Simulation summary

With r²SCAN-D4//ωB97X-D3(BJ), we obtain for the gas-phase dissociative electron attachment e⁻ + Ti(NMe2)(OH)2 → Ti(NMe2)(OH) + OH⁻ (remark: not checked against measurements) a thermochemical threshold energy at 0 K of 3.64 eV.
Calculations on monoclinic (P21/c) ZrO2 with Ga on 12.5% of the cation sites and compensating vacancies on 3.12% of the O sites (clamped to the polar phase's (111) plane at +2% biaxial strain, in its own lowest orientation, one quasi-random Zr28Ga4O62 cell) with r²SCAN+rVV10 yield an effective coordination number of Ga of 4.9, a mean bond length of Ga of 1.958 Å, an effective coordination number of Zr of 6.5, a mean bond length of Zr of 2.137 Å, an effective coordination number of O of 3.3 and a mean bond length of O of 2.110 Å.
Calculations on the reaction H2S(g) → S(surface) + H2(g) on initially bare Cu(111), after adsorbing 13.7 S per nm² (0.66 nm² cell) with r²SCAN+rVV10 (remark: this method missed its lab check; a rebuilt layer, which a real surface needn't reach) yield a mean reaction energy (from zero up to this coverage) of -0.82 eV.
Calculations on the reaction HF(g) → F(surface) + 1/2 H2(g) on monolayer MoS2, after adsorbing 1.4 F per nm² (1.40 nm² cell) with RPBE//r²SCAN+rVV10 (remark: not checked against measurements) yield a mean reaction energy (from zero up to this coverage) of 2.15 eV.
Calculations on an ordered alloy with O on 1 of 16 Si sites in Si (space group Fd-3m) (neutral Si15O cell of symmetry Imm2, in shear on (111) along [11-2], other stresses relaxed) with DFT-r2SCAN (remark: the cell distorts with no load, and only one orientation of that was followed) yield a strain normal to the plane (at 1.4% shear strain) of 0.0 %, a strain normal to the plane (at 3.5% shear strain) of 0.0 %, a strain normal to the plane (at 7% shear strain) of 0.1 %, a strain normal to the plane (at 10.5% shear strain) of 0.1 %, a strain normal to the plane (at 14% shear strain) of 0.1 % and a strain normal to the plane (at 17.5% shear strain) of 0.0 %.
Calculations on gaseous GaH(OEt) (name: ethoxohydridogallium) with binary-encounter-Bethe (BEB) theory on Hartree-Fock orbitals with an ωB97M-V threshold (remark: not checked against measurements) yield a peak total electron-impact ionization cross section of 10.2 Å² and an electron energy at the peak of the ionization cross section of 79 eV.
Calculations on single hydrogen atom at an oxygen vacancy site in amorphous In-Ga-Zn oxide, cation ratio In:Ga:Zn = 2:1:3 (19 sampled sites that can trap electrons, Fermi level at the conduction band minimum) with HISS (remark: a learned potential made the glass; not checked against measurements) yield a share of sites whose stable charge is +1 of 95 % and a share of sites whose stable charge is -1 of 5 %.
Calculations on F_O-V_Hf in ordered Hf0.5Zr0.5O2 (space group Pc) (polar orthorhombic phase, Hf and Zr in alternate (001) planes, charge -3, on the O site with 2 Hf at 2.04 to 2.13 Å and 1 Zr at 2.17 Å) with DFT-r2SCAN (remark: such values missed their lab check) yield an initial-state O 1s binding-energy shift from the perfect crystal (one atom 3.1 Å from the defect's centre, the 2nd highest in value of 3 sorts there) of -0.41 eV, an initial-state O 1s binding-energy shift from the perfect crystal (one atom 3.1 Å from the defect's centre, the highest in value of 3 sorts there) of -0.31 eV, an initial-state O 1s binding-energy shift from the perfect crystal (one atom 3.3 Å from the defect's centre) of -0.37 eV, an initial-state O 1s binding-energy shift from the perfect crystal (one atom 3.4 Å from the defect's centre, the lower in value of 2 sorts there) of -1.02 eV, an initial-state O 1s binding-energy shift from the perfect crystal (one atom 3.4 Å from the defect's centre, the higher in value of 2 sorts there) of -0.39 eV and an initial-state O 1s binding-energy shift from the perfect crystal (one atom 3.5 Å from the defect's centre) of -0.36 eV.
Calculations on gaseous WO(NH2)2 (name: diamidooxotungsten) with ωB97X-D3(BJ) yield a W-O distance of 1.679 Å, a W-N distance (center to ligand) of 1.930 Å, a N-W-N angle of 131 degrees and a N-W-O angle of 115 degrees.
Calculations on Hf_Si in 4H-SiC (space group P63mc) (4H polytype, quasi-cubic (k) Si site, neutral) with DFT-PBEsol (remark: from a small supercell, whose images affect the defect strongly) yield a distance from Hf to C (the 3 nearest C) of 2.08 Å, a stretching force constant between Hf and C (the 3 nearest C) of 15.5 eV/Å², a distance from Hf to C (the 4th nearest C) of 2.11 Å and a stretching force constant between Hf and C (the 4th nearest C) of 13.5 eV/Å².
With DFT (LDA), we obtain for HfO2:Sr (Pca2₁, 3.12% cation-site substitution, 1.56% of O sites vacant for charge balance) ((111) film at -3% biaxial strain, one quasi-random Hf31SrO63 cell) (remark: not checked against measurements) a mean static permittivity (at fixed strain) of 20.4, a static permittivity normal to the film (at fixed strain) of 22.3, a mean optical permittivity of 5.14, a static permittivity along the long axis a (at fixed strain) of 17.9, a static permittivity along b (at fixed strain) of 21.0 and a static permittivity along the polar axis c (at fixed strain) of 22.3.
Calculations on migration of the aluminum vacancy in CuAl2 (space group I4/mcm) (self-diffusion) with DFT-r2SCAN (remark: not checked against measurements; activation energies built on it missed their lab check) yield a migration barrier (within the (110) plane) of 0.56 eV and a upper bound on the migration barrier (in all three dimensions) of 1.05 eV.
With r²SCAN ΔSCF on r²SCAN+rVV10 geometries, we obtain for a Cl atom (bonded to C of the surface) of reacted Cl2 (split into CH3Cl (with CH3 from the slab, with no bond to the surface) and Cl (on Si)) on a-SiO2 with CH3 bonded to surface Si at 4.1 groups/nm² (coverage 0.69 per nm²) (remark: its lab check passed, but had no case like this; one small patch, and a learned potential made the glass; other products may be lower) a core-level Cl 2p3/2 binding energy (from the vacuum level of the adsorbate-free surface, calibrated to one measured line) of 205.03 eV.
Calculations on Ce on Zr's site in monoclinic ZrO2 (space group P21/c) with DD-RSH-CAM yield a distance from the Ce atom to its nearest neighbour, O (charge -2) of 2.23 Å and a displacement of the Ce atom from the lattice site (charge -2) of 0.10 Å.
With rev-vdW-DF2, we obtain for adsorbed CNC(CH3)NC on Ru(0001) (remark: this method missed its lab check) a formation energy (against CH4(g), NH3(g) and H2(g)) of 4.58 eV.
Calculations on monoclinic HfO2 (P21/c) alloyed with Ce at 12.5% of the metal sites (stress-free, one quasi-random Hf28Ce4O64 cell) with DFT (LDA) yield a mean static permittivity (at fixed strain) of 19.2, a lowest principal static permittivity (at fixed strain) of 16.2, a middle principal static permittivity (at fixed strain) of 19.7 and a highest principal static permittivity (at fixed strain) of 21.8.